Simulation summary

Compound	Space group	System	Method	Remark	Result
c-indium(III) oxide	-	Si-Zn pair (Si_In–Zn_In), charge +1, spin 1/2, on the In site with 6 O at a mean 2.19 Å and the In site with 6 O at a mean 2.19 Å, about C1 symmetry, nucleus: In with 6 O at 2.12 to 2.33 Å, 2.12 Å from the atom with the most spin	HSE06	a lower, rearranged state exists	quadrupole coupling eQVzz/h of ¹¹⁵In -85.3 MHz; field-gradient asymmetry η 0.84; net spin on the atom (in its Voronoi cell) -0.010 electrons; net s spin on the atom (in its PAW sphere) -0.006 electrons; net p spin on the atom (in its PAW sphere) -0.007 electrons; net d spin on the atom (in its PAW sphere) -0.001 electrons
monoclinic gallium(III) oxide	-	In-vacancy pair (In_Ga–Vac_O), charge +1, spin 1/2, on the Ga site with 4 O at a mean 1.84 Å and the O site with 3 Ga at a mean 1.91 Å, about Cs symmetry, nucleus: In with 3 O at 2.05 to 2.07 Å, part of the defect and with the most spin	r²SCAN on HSE06 geometries	this charge is never the stable one	quadrupole coupling eQVzz/h of ¹¹⁵In 85.1 MHz; net spin on the atom (in its Voronoi cell) 0.418 electrons
IGZO	No. 10	Zn-vacancy pair (Zn_Ga–Vac_O), Ga and Zn ordered in rows, charge 0, spin 1/2, on the O site with 2 Ga and 2 Zn at a mean 1.99 Å, about Cs symmetry, nucleus: In with 6 O at 2.15 to 2.23 Å, 3.56 Å from the atom with the most spin, mean of 2 alike	HSE06	this charge is never the stable one	quadrupole coupling eQVzz/h of ¹¹⁵In 185 MHz; field-gradient asymmetry η 0.53; net spin on the atom (in its Voronoi cell) 0.003 electrons; net s spin on the atom (in its PAW sphere) 0.003 electrons; net p spin on the atom (in its PAW sphere) 0.001 electrons
rutile stannic oxide	-	Ga-In pair (Ga_Sn–In_Sn), charge -1, spin 1/2, about Cs symmetry, nucleus: In with 6 O at 2.11 to 2.28 Å, part of the defect, 2.28 Å from the atom with the most spin	r²SCAN on HSE06 geometries	-	quadrupole coupling eQVzz/h of ¹¹⁵In 142 MHz; net spin on the atom (in its Voronoi cell) -0.005 electrons